AuSr3Si2 (space group Pnma) / DFT-r2SCAN / volume per atom 29.6 Å3/atom
Co8PrP5 (space group Pmmn) / DFT-r2SCAN / volume per atom 12.2 Å3/atom